{"formula": "a-SiO2 slab with 4.1 surface OH per nm²", "case": "reaction C2H3O2* + NH3 → AcOH + NH2* at a full inhibitor layer of acetic acid (bound by AcOH + OH* → C2H3O2* + H2O; 3.4 per nm²), 1.45 nm² of surface per supercell", "xc": "r2SCAN+rVV10", "remark": "one patch of a glass that a learned potential made; the slab has a lower form", "H–O separation at the saddle point for the bond that forms [Å]": 1.14, "N–Si separation at the saddle point for the bond that forms [Å]": 1.79, "dTS(N–H) of the bond cleaved in the reaction [Å]": 1.38, "dTS(O–Si) of the bond cleaved in the reaction [Å]": 1.95, "lower bound for the imaginary normal-mode frequency of the first-order saddle point [cm-1]": 370, "ZPE contribution to the energy of the transition state measured from the separated reactants [eV]": 0.05}